Compound	Space group	System	Theory	Result
Y$_3$Ag$_2$In	P4/mmm	-	HSEsol	average DOS within approximately ±0.4 eV of the Fermi level 0.546 states/eV per atom
Zr$_2$InAs	Cm	-	GGA-PBEsol	average DOS within approximately ±0.4 eV of the Fermi level 0.524 states/eV per atom
Ta2Nb4Mo3W3	I4/mmm	-	HSE	average DOS within approximately ±0.4 eV of the Fermi level 0.630 states/eV per atom; G$_{VRH}$ 61.10 GPa; Hill Young's modulus E$_H$ 169.4 GPa; ω$_{max}$(Γ) of the simulation cell 253.7 cm-1; Voigt-Reuss-Hill Poisson ratio ν$_{VRH}$ 0.387; polycrystalline longitudinal sound velocity 5.014 km s⁻¹
LuWO$_4$	P2/c	+2.4% biaxial strain in the (010) plane	r²SCAN	average DOS within approximately ±0.4 eV of the Fermi level 0.436 states/eV per atom; ΔE vs. the undeformed cell 12.06 meV atom⁻¹; mean in-plane stress σ$_∥$ (positive = tensile) 6.704 GPa
MnFeGa$_2$	P4/mmm	-	MS-PBEl	average DOS within approximately ±0.4 eV of the Fermi level 0.482 states/eV per atom; degree of spin polarisation around E$_F$ -34.27 %; max. atomic spin moment m$_s$ 2.760 μ_B
ordered Cd$_{0.25}$Hg$_{0.75}$Se	Pm$\bar{3}$m	-	GGA-PBEsol	average DOS within approximately ±0.4 eV of the Fermi level 0.381 states/eV per atom; ω$_{max}$(Γ) of the simulation cell 161.6 cm-1
ordered AlP$_{0.25}$As$_{0.75}$	C2/m	-	AM05	average DOS within approximately ±0.4 eV of the Fermi level 0.346 states/eV per atom
NbW3S2Se6	P3m1	-	rVV10	average DOS within approximately ±0.4 eV of the Fermi level 0.236 states/eV per atom; G$_{VRH}$ 30.93 GPa; Hill Young's modulus E$_H$ 77.54 GPa; elastic modulus C$_{11}$ 172.3 GPa; elastic modulus C$_{12}$ 44.94 GPa; elastic modulus C$_{13}$ 13.73 GPa
Au5Ag	P2/m	-	WC	average DOS within approximately ±0.4 eV of the Fermi level 0.296 states/eV per atom
PtPdSi	P4/nmm	-	GGA-PBEsol	average DOS within approximately ±0.4 eV of the Fermi level 0.187 states/eV per atom; ω$_{max}$(Γ) of the simulation cell 469.0 cm-1
ZrTi$_2$O	Cmmm	-	rMS-RPBEl	average DOS within approximately ±0.4 eV of the Fermi level 0.591 states/eV per atom
ZrZnAl$_2$	P4/mmm	-	r²SCAN	average DOS within approximately ±0.4 eV of the Fermi level 0.239 states/eV per atom
MgHf$_2$	C2/m	-	GGA-PBEsol	average DOS within approximately ±0.4 eV of the Fermi level 0.665 states/eV per atom; ω$_{max}$(Γ) of the simulation cell 242.7 cm-1
TiFeIrGa	F-43m	-	SOGGA	average DOS within approximately ±0.4 eV of the Fermi level 0.346 states/eV per atom
CrNi$_5$	Cmmm	-	HSE	average DOS within approximately ±0.4 eV of the Fermi level 0.354 states/eV per atom; degree of spin polarisation around E$_F$ -26.43 %; max. atomic spin moment m$_s$ 3.311 μ_B
CaVNiSb2	F222	-	GGA-PBEsol	average DOS within approximately ±0.4 eV of the Fermi level 0.673 states/eV per atom; degree of spin polarisation around E$_F$ 25.93 %; ω$_{max}$(Γ) of the simulation cell 287.4 cm-1; max. atomic spin moment m$_s$ 1.331 μ_B
AlB$_5$P$_5$As	Pm	-1% uniaxial strain along [010]	r²SCAN	average DOS within approximately ±0.4 eV of the Fermi level 0.059 states/eV per atom; ΔE vs. the undeformed cell 1.299 meV atom⁻¹; uniaxial normal stress (compression negative) -2.857 GPa
RuAl$_2$	Pnma	-	r²SCAN	average DOS within approximately ±0.4 eV of the Fermi level 0.361 states/eV per atom; G$_{VRH}$ 95.18 GPa; Hill Young's modulus E$_H$ 242.6 GPa; energy relative to the I4/mmm phase 76.97 meV atom⁻¹; Voigt-Reuss-Hill Poisson ratio ν$_{VRH}$ 0.274; polycrystalline longitudinal sound velocity 7.025 km s⁻¹
Ti4S5Te3	P3m1	-1.2% uniaxial strain along [11-20]	MS1	average DOS within approximately ±0.4 eV of the Fermi level 0.426 states/eV per atom
ScHf$_3$Ti$_2$	Amm2	-	HSE03	average DOS within approximately ±0.4 eV of the Fermi level 0.687 states/eV per atom; G$_{VRH}$ 62.53 GPa; Hill Young's modulus E$_H$ 155.5 GPa; ω$_{max}$(Γ) of the simulation cell 245.8 cm-1; formation energy referenced to the P$\bar{6}$2m phases of ScTi$_5$ and ScHf$_5$ 38.13 meV atom⁻¹; Voigt-Reuss-Hill Poisson ratio ν$_{VRH}$ 0.243
Hf$_3$Ti$_3$MoW$_2$Cu$_3$	Imm2	-	AM05	average DOS within approximately ±0.4 eV of the Fermi level 0.753 states/eV per atom
SrP	C2/m	-	HISS	average DOS within approximately ±0.4 eV of the Fermi level 0.353 states/eV per atom
In$_3$SbSe$_2$	Fmmm	-	HISS+SOC	average DOS within approximately ±0.4 eV of the Fermi level 0.264 states/eV per atom
W$_2$ZnO$_4$	Fd$\bar{3}$m	-2.25% biaxial strain in the (111) plane, other dimensions held	HSE	average DOS within approximately ±0.4 eV of the Fermi level 0.270 states/eV per atom; ΔE vs. the undeformed cell 18.92 meV atom⁻¹; mean in-plane stress σ$_∥$ (positive = tensile) -12.91 GPa